DFT results

DFT (PBEsol) predicts that Sr2Pd4As3Sb (P-4m2) has an enthalpy of formation of -0.78 eV atom⁻¹.

DFT (PBEsol) predicts that YInRu2O7 (Imma) (remark: not the ground state; doubtful) has an enthalpy of formation of -1.75 eV atom⁻¹.

r2SCAN+D4 gives Al3S4 (C2/m) an enthalpy of formation of -1.08 eV atom⁻¹.

vdW-DF2 predicts that Cr5Mo2 (I4/mmm) has an enthalpy of formation of 0.09 eV atom⁻¹.